Compound & Space group & Theory & Result \\
\hline
C14H9LaN2O10 & P-1 & r2SCAN + spin-orbit coupling & VB spin splitting 0.00 meV; valence-band linear Rashba/Dresselhaus spin-splitting coefficient 0.00 eV Å; magnitude of the conduction-band spin splitting 0.00 meV; coefficient α of the linear-in-k spin splitting in the conduction band 0.00 eV Å \\
CoIr$_2$Pd & R$\bar{3}$m, #166 & r2SCAN & volume per atom 13.7 Å³/atom \\